Crystal  Symmetry  Theory  Calculated min. direct gap [eV]  Density [g/cm^3]  Energy above the lowest-energy combination of other phases [meV atom⁻¹]
Mn7F12  R-3  HSE06  2.78  3.56  163